Calculated properties

| Compound | Symmetry | Method | Reciprocal of the direction-averaged inverse hole effective mass [mₑ] |
|---|---|---|---|
| PbCdSn<sub>2</sub>S<sub>4</sub> | Pm | GLLB-SC | 0.246 |